[HISS] oxygen vacancy with 2 adjacent Hf replaced by 2 Y near the interface between amorphous HfO2 and amorphous InGaZnO4, 0.0 Å from interface 1 on the amorphous HfO2 side (remark: one site in one model; shallow levels aren't counted; a nearby site is lower; a lower state of another sort isn't counted; includes a wider rearrangement of the stack): stable charge across the gap of amorphous InGaZnO4 = 0.00 e
[HSE06] missing O atom with F added, near the boundary of amorphous Al2O3 on amorphous InGaZnO4, 2.4 Å from interface 1 on the amorphous InGaZnO4 side (remark: one site in one model; shallow levels aren't counted): stable charge across the gap of amorphous InGaZnO4 = 1 e